First-principles data

Crystal  Space group  Case  Method  Result
CsLiI2  P4/nmm, tetragonal  under uniaxial strain of +3% in the [001] direction, other dimensions fixed  GAM  mean electronic relative permittivity 2.972; long-wavelength refractive index (mean over directions) 1.724; birefringence (extraordinary less ordinary index) -0.039
ZrTaSnS6  P3m1, trigonal  at 1 gigapascals  r2SCAN+D3(BJ)  volume 21.0 Å³/atom